DFT results

When Sn$_{3}$Te [P4/mmm] is calculated with r²SCAN+rVV10 (remark: metallic, and in good metals electrons carry most of the heat), the electronic thermal conductivity at room temperature from the Wiedemann–Franz law (PBEsol) is 42 W/(m·K), the bulk-to-shear modulus ratio is 1.76, the speed of longitudinal sound waves is 3.65 km s⁻¹, the speed of sound (transverse waves) is 2.08 km s⁻¹, the Debye velocity is 2.31 km s⁻¹, the T$_{D}$ is 223 K and the κ$_{min}$ is 0.46 W/(m·K).

We ran r2SCAN meta-GGA on Y3Zn11 [Immm] (remark: metallic, and in good metals electrons carry most of the heat) and found that its electronic thermal conductivity from the Wiedemann–Franz law at room temperature is 24 W/(m·K), its bulk-to-shear modulus ratio is 2.07, its speed of longitudinal sound waves is 4.55 km s⁻¹, its speed of sound (transverse waves) is 2.47 km s⁻¹, its Debye velocity is 2.75 km s⁻¹, its T$_{D}$ is 316 K and its κ$_{min}$ is 0.79 W/(m·K).

When EuPb$_{3}$ [Pm$\bar{3}$m] is calculated with r2SCAN meta-GGA (remark: metallic, and in good metals electrons carry most of the heat), the electronic thermal conductivity at room temperature from the Wiedemann–Franz law (PBEsol) is 37 W/(m·K), the bulk-to-shear modulus ratio is 1.86, the speed of longitudinal sound waves is 2.64 km s⁻¹, the speed of sound (transverse waves) is 1.48 km s⁻¹, the Debye velocity is 1.64 km s⁻¹, the T$_{D}$ is 157 K and the κ$_{min}$ is 0.32 W/(m·K).

When YTiN$_{2}$ [R$\bar{3}$m] is calculated with r2SCAN meta-GGA (remark: metallic, and in good metals electrons carry most of the heat), the electronic thermal conductivity from the Wiedemann–Franz law at room temperature is 35 W/(m·K), the bulk-to-shear modulus ratio is 1.42, the speed of longitudinal sound waves is 8.58 km s⁻¹, the speed of sound (transverse waves) is 5.17 km s⁻¹, the Debye velocity is 5.71 km s⁻¹, the T$_{D}$ is 749 K and the κ$_{min}$ is 2.0 W/(m·K).

We ran r2SCAN meta-GGA on La$_{2}$NiCu$_{3}$ [Pmm2] (remark: metallic, and in good metals electrons carry most of the heat) and found that its electronic thermal conductivity from the Wiedemann–Franz law at room temperature is 21 W/(m·K), its bulk-to-shear modulus ratio is 6.16, its speed of longitudinal sound waves is 3.59 km s⁻¹, its speed of sound (transverse waves) is 1.31 km s⁻¹, its Debye velocity is 1.49 km s⁻¹, its T$_{D}$ is 163 K and its κ$_{min}$ is 0.47 W/(m·K).

When Rh$_{3}$Ge$_{2}$ [P$\bar{3}$m1] is calculated with r2SCAN meta-GGA (remark: metallic, and in good metals electrons carry most of the heat), the electronic thermal conductivity from the Wiedemann–Franz law at room temperature is 110 W/(m·K), the bulk-to-shear modulus ratio is 2.76, the speed of longitudinal sound waves is 5.33 km s⁻¹, the speed of sound (transverse waves) is 2.64 km s⁻¹, the Debye velocity is 2.96 km s⁻¹, the T$_{D}$ is 357 K and the κ$_{min}$ is 0.97 W/(m·K).

When C15 CaPt$_{2}$ [Fd$\bar{3}$m] is calculated with r2SCAN meta-GGA (remark: metallic, and in good metals electrons carry most of the heat), the electronic thermal conductivity from the Wiedemann–Franz law at room temperature is 30 W/(m·K), the bulk-to-shear modulus ratio is 2.31, the speed of longitudinal sound waves is 4.28 km s⁻¹, the speed of sound (transverse waves) is 2.25 km s⁻¹, the Debye velocity is 2.51 km s⁻¹, the T$_{D}$ is 282 K and the κ$_{min}$ is 0.69 W/(m·K).

When Sr$_{2}$ZnGa$_{3}$Al$_{4}$ [P$\bar{4}$m2] is calculated with r2SCAN meta-GGA (remark: metallic, and in good metals electrons carry most of the heat), the electronic thermal conductivity from the Wiedemann–Franz law at room temperature is 33 W/(m·K), the bulk-to-shear modulus ratio is 1.72, the speed of longitudinal sound waves is 4.92 km s⁻¹, the speed of sound (transverse waves) is 2.81 km s⁻¹, the Debye velocity is 3.13 km s⁻¹, the T$_{D}$ is 338 K and the κ$_{min}$ is 0.77 W/(m·K).